Formula & System & Functional & Effective coordination number of Y & Mean bond length of Y [Å] & Effective coordination number of Hf & Mean bond length of Hf [Å] & Effective coordination number of O & Mean bond length of O [Å] \\
\hline
orthorhombic antipolar HfO$_2$ (space group No. 61, Pbca) containing yttrium on 12.5% of its cation sites and charge-balancing oxygen vacancies on 3.12% of its O sites & in-plane cell vectors of the polar phase's (111) plane scaled by -2% biaxial strain, own orientation of lowest energy, one special quasi-random Hf$_{28}$Y$_4$O$_{62}$ cell & r2SCAN+rVV10 & 6.8 & 2.272 & 6.6 & 2.115 & 3.4 & 2.127 \\
orthorhombic antipolar HfO$_2$ (space group No. 61, Pbca) containing yttrium on 6.25% of its cation sites and charge-balancing oxygen vacancies on 1.56% of its O sites & in-plane cell vectors of the polar phase's (001) plane scaled by -1% biaxial strain, own orientation of lowest energy, one special quasi-random Hf$_{30}$Y$_2$O$_{63}$ cell & r2SCAN+rVV10 & 6.9 & 2.275 & 6.7 & 2.120 & 3.4 & 2.125 \\